First-principles data

Q: What does r2SCAN+rVV10 give for O₃/GaAs(110)-(OH,H) with one OH on every top Ga and one H on every top As (coverage 0.74 per nm², intact) (remark: the surface is metastable, as it has a lower form; at best metastable, as a reacted form is lower in r2SCAN+rVV10; a bond of the surface opens)?
A: The d_min(O_ads-Ga_surf) is 1.91 Å, the d_min(O_ads-As_surf) is 1.80 Å and the largest change in O-O bond length on adsorption is 0.309 Å.